Simulation summary

r²SCAN shifted to the HSE06 gap predicts that Ac1 O6 Pt1 Pu1 [P-31c] has a refractive index at long wavelengths of 2.20, an electronic permittivity of 4.84, a refractive index at 589 nm of 2.30, a birefringence at long wavelengths of 0.156, a birefringence at 589 nm of 0.199 and an onset of direct absorption at 1 per μm of 2.67 eV.